{"formula": "orthorhombic NiInSn", "sg": "Amm2", "xc": "PBE", "mean Fermi velocity [10⁵ m/s]": 7.057}
{"formula": "trigonal Mo2CuCo", "sg": "P3m1", "xc": "PBEsol", "mean Fermi velocity [10⁵ m/s]": 3.561, "spin polarisation near the Fermi level [%]": -9.18, "largest spin moment on one atom [μB]": 0.691}
{"formula": "orthorhombic Ag2InSn", "sg": "Cmmm", "case": "+2% biaxial strain in (010), no Poisson relaxation", "xc": "PBE", "mean Fermi velocity [10⁵ m/s]": 10.56, "energy relative to the unstrained cell [meV/atom]": 2.945, "mean in-plane stress, positive in tension [GPa]": 2.478}
{"formula": "L12 Pt3Ag", "sg": "Pm-3m", "xc": "PBEsol", "mean Fermi velocity [10⁵ m/s]": 4.320}
{"formula": "orthorhombic HfWSbP", "sg": "Imm2", "xc": "PBEsol", "mean Fermi velocity [10⁵ m/s]": 4.268}
{"formula": "hexagonal HfZrN2", "sg": "P-6m2", "xc": "AM05", "remark": "doubtful", "mean Fermi velocity [10⁵ m/s]": 5.754}
{"formula": "hexagonal ZrN", "sg": "P63/mmc", "xc": "r2SCAN", "remark": "doubtful", "mean Fermi velocity [10⁵ m/s]": 4.639}
{"formula": "orthorhombic ZrTaSi2", "sg": "Cmmm", "xc": "LDA", "mean Fermi velocity [10⁵ m/s]": 5.013}